Simulation summary

C1 N2 Nb2 Ta2 (Pmm2), periodic 2/2 multilayer; GGA-PBEsol; average bond length from Ta to its 4 closest atoms: 2.176 Å